{"compound": "MgGeCS", "space_group": "Pmm2", "method": "BLYP", "remark": "doubtful", "electron effective mass m* [m₀]": 0.43}
{"compound": "ordered W0.5Mo0.5S0.5Se1.5", "space_group": "#8", "system": "two-dimensional (2D) nanosheet, 2-layer", "method": "r²SCAN+D3(BJ)", "remark": "doubtful", "electron effective mass m* [m₀]": 0.51}